First-principles data

formula & system & method & remark & result \\
\hline
Zn diffusion along the coincidence interface of Rh(111) with N-terminated TiN(111) & matched at 16:13 surface cells, rotated by 13.9°, TiN strained by -0.4% and -0.4% & PBEsol & the same calculation in r2SCAN missed its lab check; an idealized interface & vacancy-mediated migration barrier of substitutional Zn on Rh sites along [-101], as an Zn–vacancy pair 1.95 eV; vacancy-mediated migration barrier of substitutional Zn on Rh sites along [1-21], as an Zn–vacancy pair 1.95 eV \\
Zn diffusion along the Σ3 (111)[1-10] symmetric tilt grain boundary in fcc Rh & - & r²SCAN & this method missed its lab check & vacancy-mediated migration barrier of substitutional Zn on Rh sites along [1-10], as an Zn–vacancy pair 1.62 eV; vacancy-mediated migration barrier of substitutional Zn on Rh sites along [11-2], as an Zn–vacancy pair 1.62 eV \\